First-principles data

Calculations on the 193Ir Mössbauer spectrum of CeIr₂B₂C (space group I4/mmm) with DFT-r2SCAN yield a nuclear quadrupole splitting of Ir of 7.33 mm/s, an EFG V_zz (Ir) of 47.5 ×10²¹ V/m² and an Ir-site field-gradient asymmetry parameter of 0.01. With DFT-r2SCAN, we obtain for the 197Au Mössbauer spectrum of Pt₆AuZn₅ intermetallic (space group Immm) a nuclear quadrupole splitting of Au of -0.86 mm/s, an EFG V_zz (Au) of -8.05 ×10²¹ V/m² and an Au-site field-gradient asymmetry parameter of 0.12. Calculations on the 197Au Mössbauer spectrum of ScMg2ZrCu2Au2 (space group P-4m2) with DFT-r2SCAN yield a nuclear quadrupole splitting of Au of -0.42 mm/s, an EFG V_zz (Au) of -3.75 ×10²¹ V/m² and an Au-site field-gradient asymmetry parameter of 0.56. With DFT-r2SCAN, we obtain for the 193Ir Mössbauer spectrum of W₂Ir₂PtB₅ (tungsten iridium platinum boride) (space group Imm2) a nuclear quadrupole splitting of Ir of 2.23 mm/s, an EFG V_zz (Ir) of 13.6 ×10²¹ V/m² and an Ir-site field-gradient asymmetry parameter of 0.63.